HfBaAs$_{2}$ in P6$_{3}$/mmc, (11-20) slab, film 8.0 angstroms in thickness by PBEsol -> electron affinity 3.19 eV
Sb$_{6}$Se$_{2}$Te$_{7}$ in Cm, isolated sheet, 2 monolayers by HSEsol (remark: doubtful) -> electron affinity 4.27 eV